Calculated properties

short-circuited TiN(111)/Hf₀.₅Zr₀.₅O₂(001)/TiN(111) capacitor with a polar Pca2_1 film and Ti-terminated electrodes, 8 cation planes thick, ordered alloy, rock-salt TiN strained to the film, abrupt single-domain model, polarization relative to cubic fluorite, 1/2 O removed per outermost cation at the top interface, polarized away from the top interface by PBEsol with a finer k-mesh on r2SCAN+rVV10 geometries (remark: the same calculation in HSE06 missed its lab check; the film became distorted at an interface) → n-type Schottky barrier with polarisation pointing towards the interface 0.33 eV